| formula | symmetry | case | theory | remark | static dielectric constant ε0 |
|---|---|---|---|---|---|
| B3 MgSe | - | +1.5% biaxial strain parallel to (001) | r²SCAN | - | 6.7 |
| barium silver gold oxide (Ba₂AgAuO₄) | C2/m | - | PBEsol | doubtful | 18.5 |
| magnesium silver gallium selenide (Mg₂AgGaSe₄) | I-42m | +1.12% [100]/[001] shear strain | r²SCAN | - | 8.0 |
| ordered Ba₀.₅Ca₀.₅S | R-3m | - | PBEsol | - | 13.5 |
| KNa₂POS₃ | Cm | +3% biaxial strain parallel to (001) | PBEsol | - | 8.9 |
| LaAsO₄ | I4₁/amd | fixed InAsO₄ cell | r²SCAN | - | 10.1 |
| MgSc₂GeN₄ | I-42m | - | r²SCAN | - | 10.8 |
| Rb2SnCl6 | P-3m1 | - | PBEsol | - | 7.9 |
| Li2PtO3 | C2/m | at 15 GPa | r2SCAN+D3(BJ) | - | 11.3 |
| Ag4Zn2Si2Se3S5 | P1 | - | r²SCAN | - | 8.9 |
| CaInGaTe2S2 | P1 | - | PBEsol | - | 12.8 |
| Cs2CaTe2 | Ibam | - | r²SCAN | - | 7.6 |
| BeZnSnSiP4 | I-4 | on the lattice of BeCdSnSiP4 | r²SCAN | - | 12.0 |
| CdHgZn2S4 | Cm | -0.75% uniaxial strain along [010] | PBEsol | doubtful | 11.5 |
| BeCd2ZnTe4 | R3m | - | r²SCAN | - | 10.5 |
| potassium gold iodide (KAuI₂) | P6₃/mmc | - | PBEsol | - | 4.1 |